DFT results

With scalar-relativistic r²SCAN, we obtain for a single gas-phase pair of neutral C and Co atoms (lowest state identified, negative values mean the cobalt end is negative) a dipole moment (1.4 Å apart) of 1.65 D.

With r²SCAN+rVV10, we obtain for adsorbed HI on clean anatase-TiO2(101) (coverage 0.86 per nm², reacted: split into I (on Ti) and H (on O), 1 I-H bond opened) (remark: not checked against measurements; other products may be lower) a reactive adsorption energy from the gas (negative if exothermic) of -1.09 eV.

With transition-state theory on PBE0-D3(BJ), we obtain for the gas-phase reaction ZnF2 + H2S → ZnF(SH) + HF (remark: not checked against measurements; the reactants first form a complex; the barrier from the reactants' complex may be much higher) a log10 of the rate per molecule in s⁻¹ under 100 Pa of the co-reactant (200 °C) of 6.2, a log10 of the rate per molecule in s⁻¹ under 100 Pa of the co-reactant (300 °C) of 5.8 and a log10 of the rate per molecule in s⁻¹ under 100 Pa of the co-reactant (400 °C) of 5.5.

With r²SCAN with semicore states, we obtain for a Zn atom (bonded to 4 O at 1.91 to 2.13 Å) in In-Ga-Zn oxide (amorphous, 1:3:6 metal atomic ratio) (defect-free, melt-quenched sample 1) (remark: such values missed their lab check; a learned potential made the glass) a quadrupole coupling C_Q of ⁶⁷Zn of 30.7 MHz.

Calculations on the gas-to-solid reaction forming one TiSi2(s) from Ti(CH3)Cl3(g) and 2 SiH3CH3(g), with 3 CH4(g) and 3 HCl(g) as by-products with rev-vdW-DF2 (remark: this method missed its lab check, putting depositions too far uphill) yield an electronic reaction energy of 0.36 eV, a reaction free energy with each gas at 1 bar (200 °C) of -0.92 eV, a reaction free energy with each gas at 1 bar (300 °C) of -1.22 eV and a reaction free energy with each gas at 1 bar (400 °C) of -1.51 eV.

Calculations on the reaction BH3(AsH3)(g) → BH3(g) + AsH3(g) with ωB97M-V//ωB97X-D3(BJ) (remark: not checked against measurements) yield a bond dissociation energy at 0 K of 0.61 eV.

With PBEsol ΔSCF on r²SCAN+rVV10 geometries, we obtain for an O atom (bonded to C; O-C 1.14 Å; one of 3 alike) of intact adsorbed Mo(CO)6 on bare Ir(111) (coverage 0.98 per nm²) (remark: its lab check passed, but had no case like this; at best metastable, as a reacted form is lower; a charge-transfer final state, so the main line may lie higher) a core-level O 1s binding energy (from the Fermi level, calibrated to one measured line) of 532.21 eV.

With HSE06, we obtain for the (Cl_C + v_Si) complex in 4H-CSi (4H, charge state +2, S = 3/2, hexagonal Si and quasi-cubic C sites, approximately Cs symmetry) (remark: such values missed their lab check; a state with opposed spins is lower; the ground state is unsure; not corrected for spin contamination; values under 150 MHz may be the supercell's) a zero-field splitting D (spin-spin part only) of 1340 MHz and a size of the zero-field splitting E (spin-spin part only) of 8 MHz.

With scalar-relativistic r²SCAN, we obtain for a single gas-phase pair of neutral Ar and Cd atoms (energetically lowest electronic state obtained) a highest occupied orbital energy (3.5 Å apart) of -5.73 eV.

Calculations on the W vacancy on bcc W(310) (ideal cut) with RPBE + transition-state theory with r²SCAN vibrations (remark: the same calculation in r2SCAN missed its lab check on pure metals' adatoms) yield a log10 of the defect's own diffusion coefficient in cm²/s at 300 °C (along [001]) of -19.0, a log10 of the surface mass-transport diffusivity δD in cm³/s at 100 °C (along [001]) of -39.4, a log10 of the surface mass-transport diffusivity δD in cm³/s at 300 °C (along [001]) of -29.2 and a log10 of the surface mass-transport diffusivity δD in cm³/s at 400 °C (along [001]) of -26.3.

With LDA, we obtain for AlN (wurtzite), Zn content 8.33% and Hf content 8.33% of cation sites ((0001) film, 0% biaxial strain, one Al40Zn4Hf4N48 SQS, single-domain) (remark: not checked against measurements) a piezoelectric constant e33 of 1.93 C/m², a piezoelectric constant e31 of -0.73 C/m², a piezoelectric constant e15 of -0.35 C/m² and a piezoelectric constant e31,f of a clamped film of -1.49 C/m².

Calculations on a free-standing 1.54 nm diameter [2-1-10] nanowire of WC in P-6m2 (52 atoms per repeat, as W26C26) with RPBE on rescaled r²SCAN geometries (remark: not checked against measurements) yield an excess energy over the bulk crystal (0 K) of 0.653 eV/atom and an excess energy per nominal surface area (0 K) of 3.80 J/m².

With optB88-vdW//rev-vdW-DF2, we obtain for scission of surface-bound I2 to 2 surface-bound I atoms on the Al/Sc termination of Al3Sc(111) (remark: the same calculation in rev-vdW-DF2 missed its lab check; no saddle, as the path falls straight to the products; a reactant or product has no intact minimum) an energy of the proposed path's top relative to the gas-phase reactant of -1.77 eV.

Calculations on a freestanding (100)-oriented film of rocksalt MgO (Fm-3m, 8 cation layers thick) (2×2 supercell, 5 H2O adsorbed on each surface per 35 Å² cell) with LDA on r²SCAN+rVV10 geometries (remark: not checked against measurements; some molecules are loosely bound and turn easily; sensitive to the arrangement of H) yield a magnitude of the difference between its faces' vacuum levels of 0.00 eV.

With PBEsol ΔSCF on r²SCAN+rVV10 geometries, we obtain for a C atom (in C2H6GaO3; bonded to 3 H and Ga) of the adsorbed product of the step O-GaMe2* + O3 → O-GaMe(CH2-OOOH)* (earlier: GaMe3 binds at O-H and loses Me as CH4) on α-cristobalite SiO2(101) surface with 4.9 single silanol groups per nm² (at a coverage of 0.61/nm²) (remark: not checked against measurements; the product may have lower forms) a core-level C 1s binding-energy shift (relative to C bonded to 3 H and Ga in gaseous GaMe3) of -0.18 eV.

With PBE0-D3(BJ)/SMD//B3LYP-D4, we obtain for the aqueous Si-Si cleavage reaction between HF and the SiH2(SiH3)-SiH3 cluster model of silicon (no further explicit waters, etchant at 1 mol/L, direct path with no adduct) (remark: this method missed its lab check) a Gibbs energy of the reactant complex relative to the separated reactants (25 °C) of 17.4 kJ/mol, a Gibbs energy of the transition state relative to the separated reactants (Si-F forms, Si-Si breaks and H transfer, 25 °C) of 188.5 kJ/mol and a Gibbs energy of the product complex relative to the separated reactants (25 °C) of -58.5 kJ/mol.

Calculations on Cl ligand loss on Al/Rh-terminated RhAl(110) (Al(N(CH3)2)Cl2* → Al(N(CH3)2)Cl* + Cl*) with harmonic transition-state theory on rev-vdW-DF2 (remark: this method missed its lab check on barriers) yield a log10 of the forward rate constant in s⁻¹ (200 °C) of 11.4, a log10 of the forward rate constant in s⁻¹ (300 °C) of 11.7, a log10 of the forward rate constant in s⁻¹ (400 °C) of 11.8, a log10 of the backward rate constant in s⁻¹ (300 °C, per site at unit coverages) of 9.9 and a log10 of the reaction probability per collision from the gas (300 °C) of 0.0.

With HSE06 on r²SCAN+rVV10 geometries, we obtain for Hf0.5Zr0.5O2:Ga,F (antipolar Pbca, Ga = 3.12% of cations, F = 1.56% of anions) (unstressed, disorder represented by a single Zr16Hf15GaO63F quasirandom cell) (remark: not checked against measurements) a highest filled level relative to the polar Pca21 phase's (aligned at the anions) of -0.11 eV and a lowest empty level relative to the polar Pca21 phase's (aligned at the anions) of -0.19 eV.

Calculations on Ce on Ga's site in wurtzite GaN in P63mc with r2SCAN yield a Bader charge of the Ce atom (defect charge +1) of 2.05 e and a Bader charge of the Ce atom (defect charge 0) of 1.84 e.

Calculations on the reaction Ga(CH3)3(g) + H* → Ga(CH3)2* + CH4(g) (exchange with a surface group; the molecule's C atom bonds to the surface group's H atom, and the rest of the molecule stays on the surface) at a surface Al atom on hydrogen-covered AlN(0001) (θ_H = 0.75 ML, cell area 1.00 nm²) with HSE06-D3(BJ)//r²SCAN+rVV10 (remark: not checked against measurements; other bonds change too; the product isn't quite the equation's) yield a reverse barrier (from the adsorbed products) of 1.38 eV.

Calculations on the reaction CHCHCCH* + O* → CHCHCC* + OH* on Ru(10-15) with harmonic transition-state theory on rev-vdW-DF2 (remark: this method missed its lab check on barriers) yield a log10 of the forward rate constant in s⁻¹ (200 °C, per site at unit coverages) of 0.0, a log10 of the forward rate constant in s⁻¹ (300 °C, per site at unit coverages) of 2.4, a log10 of the forward rate constant in s⁻¹ (400 °C, per site at unit coverages) of 4.1 and a log10 of the backward rate constant in s⁻¹ (300 °C, per site at unit coverages) of 3.4.

Calculations on the gas-phase reaction ZnMe(OiPr) → Zn(OiPr) + Me with r²SCAN-D4//PBE0-D3(BJ) (remark: the same calculation in ωB97M-V missed its lab check) yield a bond dissociation enthalpy at 298 K of 293.6 kJ/mol.

With transition-state theory on HSE06-D3(BJ)//r²SCAN+rVV10, we obtain for the reaction O-H* + MoO2Br2 → O-MoO2Br* + HBr at a full inhibitor layer of aniline (bound by aniline + OH* → C6H6N* + H2O; 4.5 per nm²), less one molecule per cell, on amorphous Al2O3 with 7.2 OH per nm² (1.11 nm² cell, gas at 10 Pa) (remark: not checked against measurements; from a constrained structure, not a true saddle; one patch of a glass that a learned potential made; the products lie above the transition state; the slab has a lower form; with estimated vibrations) a log10 of the rate constant of the reaction from the adsorbed state in s⁻¹ (400 °C) of 4.3.

With LAK on r²SCAN geometries, we obtain for an O atom (bonded to 1 In and 3 Zn; 3.45 Å from the defect) at interstitial H (charge -1; as H on metal; nearest metals Zn at 1.7 Å, Zn at 1.7 Å, Zn at 1.8 Å, Zn at 2.8 Å and In at 3.2 Å) in amorphous In-Zn-O with In:Zn = 1:2 (remark: such values missed their lab check; a learned potential made the glass; it may ionize in a larger cell; usually not the lowest form at this charge) a quadrupole coupling C_Q of ¹⁷O of -1.93 MHz.